First-principles data

Task: estimate the TM result for the Cd_Sb defect in hafnium palladium antimonide (HfPdSb) (space group Pnma, No. 62) (1 out of 8).
Answer: average DOS within approximately ±0.4 eV of the Fermi level 0.436 states/eV per atom